Ca3 In1 P3 (Pnma) by r2SCAN + SOC → undoped a-axis Seebeck coefficient at 600 K -426 uV/K, undoped a-axis Seebeck coefficient at 900 K -383 uV/K, intrinsic Seebeck coefficient along the b axis at 600 K -551 uV/K, intrinsic Seebeck coefficient along the b axis at 900 K -462 uV/K, thermoelectric power of the undoped crystal parallel to the c axis at 600 K 551 uV/K, thermoelectric power of the undoped crystal parallel to the c axis at 900 K 394 uV/K
Au1 S6 Y3 (P-1), at 600 K by r2SCAN → 50% thermal conductivity accumulation frequency at 100 nm grain size 53 cm^-1, 90% thermal conductivity accumulation frequency at 100 nm grain size 134 cm^-1
pyrochlore Yb₂Ru₂O₇ by PBEsol+U (remark: without LO-TO splitting) → highest Γ-point phonon frequency 729 cm^-1
Si3 Y1 (I4/mmm) by r2SCAN → free-carrier plasma frequency 4.2 eV, Fermi velocity v_F (rms) 0.59 ×10⁶ m/s, N_↑(E_F) + N_↓(E_F) 0.35 per eV per atom, λ_e-ph 0.61, λ_tr 0.62, energy below which phonons contribute 50% of the transport coupling constant λ_tr 20 meV
Zn2SeS (P-4m2) by r2SCAN → Fröhlich effective mass for holes 0.64 mₑ, Fröhlich effective mass for electrons 0.16 mₑ
F2 O1 Pb2 (P4₂/nmc) by r2SCAN (remark: without LO-TO splitting) → highest Γ-point phonon frequency 482 cm^-1
AgCuGeSe3 (Cc), electrons by HSE06 + SOC → S at carrier concentration 1e+18 cm⁻³ and T = 900 K -179 uV/K, S at carrier concentration 1e+19 cm⁻³ and T = 900 K -182 uV/K, S at carrier concentration 1e+20 cm⁻³ and T = 900 K -114 uV/K
6H-Ba₄Ta₂O₉ (P6₃/m) by r2SCAN → α_a (300 K) 11.7 ppm/K, thermal expansion coefficient along the b axis at room temperature 11.7 ppm/K, axial thermal expansivity α_c at room temperature -6.6 ppm/K
Ge3 W5 (I4/mcm), at 600 K by r2SCAN → phonon frequency below which 50% of the heat is carried 59 cm^-1, phonon frequency below which 90% of the heat is carried 208 cm^-1
NbCoSn half-Heusler by r2SCAN → Fröhlich coupling constant α for electrons 0.363, electron-polaron binding energy E_b 14 meV, polaron-renormalized electron effective mass 1.5 mₑ, effective LO phonon energy ħω_LO 39 meV
CrB-type CaSi (Cmcm) by r2SCAN → phonon energy at which the cumulative resistivity at 77 K reaches 50% of its total 22 meV
KNaNdTaO5 (P4/nmm) by r2SCAN → highest phonon frequency ω_max 851 cm^-1, frequency of the highest longitudinal optical (LO) mode at the Γ point 851 cm^-1, average phonon frequency 307 cm^-1, equivalent Debye temperature for the first phonon frequency moment 588 K, width of the largest phonon bandgap 55 cm^-1, zero-point energy correction 57.0 meV atom⁻¹
Ca2 Mg1 Mo1 O6 (P2₁/c) by r2SCAN → average Ca vibrational frequency ω_av 206 cm^-1, average Mg vibrational frequency ω_av 335 cm^-1, average Mo vibrational frequency ω_av 270 cm^-1, average O vibrational frequency ω_av 428 cm^-1
Ag1 S1 Tl1 (Pnma) by r2SCAN → root-mean-square displacement of Tl along one axis at 0 K 0.048 Å, root-mean-square displacement of Ag along one axis at 0 K 0.055 Å, root-mean-square displacement of S along one axis at 0 K 0.063 Å
Ge2 Na2 S6 Zn1 (Cc) by r2SCAN → wavenumber ν̃ of the most intense IR line 341 cm^-1, intensity of the strongest infrared line 336 km/mol, sum of IR intensities 2884 km/mol, highest polar longitudinal optical phonon frequency 443 cm^-1
Ge3 Sc5 (P6₃/mcm) by r2SCAN → free-carrier plasma frequency 1.7 eV, Fermi velocity v_F (rms) 0.20 ×10⁶ m/s, ħω_ln 20 meV, Allen–Dynes root-mean-square phonon frequency ω_2 24 meV, λ⟨ω²⟩ 120 meV², phonon energy at which the cumulative electron-phonon coupling λ(ω) reaches half its total 22 meV